Calculated properties

Formula	System	Theory	Remark	W_sep,min [J m-2]
the Mo-terminated A15 Mo3Al(001) / 8.2 Cl atoms per nm² / AlMo2-terminated A15 Mo3Al(001) junction	listed from the bottom up, close-packed rows parallel	GGA-PBEsol	the same calculation in r2SCAN missed its lab check; an idealized interface; a lower structure may exist	1.87